First-principles data

## bare (111) face of copper, reaction C2H5S* → C2H5* + S* at a full inhibitor layer of diethyl disulfide (bound by Et2S2 → 2 C2H5S*; 2.7 per nm²), 1.48 nm² cell
transition-state theory on optB88-vdW//r2SCAN+rVV10 results
remark: r2SCAN+rVV10 missed its lab check on layers' densities and losses; the products may lie far above their lowest places; with estimated vibrations
common logarithm of the rate coefficient for the reverse process (per second) at 250 °C: 6.0

## a-HfO2 slab with 6.7 surface OH per nm², reaction Hf(NMe2)4 → HfC8H24N4(H)* (in which the surface's O-H bond parts, with what it took from the surface in brackets; Hf(NMe2)4 = tetrakis(dimethylamido)hafnium) at a full inhibitor layer of p-toluidine (bound by toluidine + OH* → C7H8N* + H2O; 4.2 per nm²), 1.19 nm² cell
r2SCAN+rVV10 results
remark: not checked against measurements; a product has no bond to the surface, and might desorb; one patch of a glass that a learned potential made; other bonds change too
reaction energy from the separated reactants to the adsorbed products: 0.62 eV

## clean TiN(100) surface, reaction MoO2Cl2 → MoO2Cl* + Cl* at a full inhibitor layer of 1,2-ethanedithiol (bound by ethanedithiol → C2H5S2* + ½ H2; 3.4 per nm²), less one molecule per cell,, 1.78 nm² cell, gas at 10 Pa
transition-state theory on rev-vdW-DF2//r2SCAN+rVV10 results
remark: not checked against measurements; an unconfirmed saddle; other bonds change too; the reference layer relaxed to a lower form; with estimated vibrations
common logarithm of the rate coefficient for the reverse process (per second) at 400 °C: 3.0

## bare (110) face of tungsten, reaction MoCl5 → MoCl5* (between the inhibitors) at a full inhibitor layer of FC6H4NH2 (bound by FC6H4NH2 → C6H5NF* + ½ H2; 2.7 per nm²), 1.48 nm² cell, gas at 10 Pa
transition-state theory on r2SCAN+rVV10 results
remark: not checked against measurements; each molecule is taken to wait as the bound ion; from a constrained structure, not a true saddle; the inhibitors move aside, over an unknown barrier; the top may be a constrained point on the way into the layer; with estimated vibrations
common logarithm of the rate coefficient for the reverse process (per second) at 400 °C: -7.9
log10 of the fraction of impinging molecules that react at 400 °C: -3.6

## methylated amorphous SiO2 (a model of SiOCH), with 2.8 Si-CH3 and 1.4 OH per nm², carrying the product of O-H* + Mo(PhEt)2 → O-Mo(PhEt)(PhEt·H)*, H2 adsorbed, 1.45 nm² cell
transition-state theory on rev-vdW-DF2//r2SCAN+rVV10 results
remark: not checked against measurements; one patch of a glass that a learned potential made; the precursor's own reaction is doubtful; the slab may have a lower form
lg(k_des/s⁻¹), molecular desorption, T = 350 °C: 13.0
lg(k_des/s⁻¹), molecular desorption, T = 450 °C: 13.0

## bare (0001) face of ruthenium, reaction [C4H7O2]* + Ru(tmm)(CO)3 → [C4H7O2]Ru(tmm)(CO)2* + CO (Ru(tmm)(CO)3 = tricarbonyl(trimethylenemethane)ruthenium) at a full inhibitor layer of butanoic acid (bound by nPrCOOH → C4H7O2* + ½ H2; 6.3 per nm²), 1.57 nm² cell
optB88-vdW//r2SCAN+rVV10 results
remark: not checked against measurements; from a constrained structure, not a true saddle
energy of the transition state with respect to the separated reactants: 5.18 eV
barrier height measured from the adsorbed state: 5.64 eV

## native oxide of tungsten, modeled as amorphous WO3 with 4.1 OH per nm², reaction Si(nPr)(OMe)3 → Si(nPr)(OMe)2* + OMe* (Si(nPr)(OMe)3 = trimethoxy(propyl)silane), 1.46 nm² cell
ωB97M-V//r2SCAN+rVV10 results
remark: r2SCAN+rVV10 missed its lab check on barriers; a higher saddle may lie on the way; an unconfirmed saddle; one patch of a glass that a learned potential made
barrier height measured from the adsorbed state: 1.10 eV
energy of the transition state with respect to the separated reactants: -0.16 eV